DFT results

crystal; system; theory; remark; result
OH-terminated amorphous Al2O3 (7.2 OH nm⁻²); "surface Al atom (bonded to 5 O, and to Cl of the adsorbate; 2.0 Å below the adsorbate-free surface's top heavy atom) beside intact adsorbed ZrCl4, adsorption density 0.90 nm⁻²"; r2SCAN on r2SCAN+rVV10 geometries; "one small patch, and a learned potential made the glass; the surface is metastable, as it has a lower form; a bond of the surface opens"; "Bader effective charge of aluminum in the ground state 2.50 e; Q_Bader of Al (final state, incl. core-hole charge) 2.90 e"
AlN; C_{i} defect, charge +4, atom: Al with 4 N at 1.79 to 1.96 Å and 1 C at 2.20 Å, 2.2 Å from the defect; r2SCAN meta-GGA; -; "ground-state partial charge on aluminum from Bader analysis 2.39 e; shift in the QTAIM atomic charge of Al from its value in the defect-free crystal -0.01 e"